DFT results

With transition-state theory on r²SCAN+rVV10, we obtain for benzoic acid adsorbed on OH-terminated amorphous SiO2 (4.1 OH nm⁻²) (1.45 nm² cell) (remark: not checked against measurements; one patch of a glass that a learned potential made; the slab has a lower form) a Arrhenius activation energy of molecular desorption (250 °C) of 1.36 eV, a log10 of the prefactor of molecular desorption in s⁻¹ (250 °C) of 19.2, a log10 of the rate constant of molecular desorption in s⁻¹ (150 °C) of 3.1, a log10 of the rate constant of molecular desorption in s⁻¹ (250 °C) of 6.2, a log10 of the rate constant of molecular desorption in s⁻¹ (350 °C) of 8.2 and a log10 of the rate constant of molecular desorption in s⁻¹ (450 °C) of 9.7.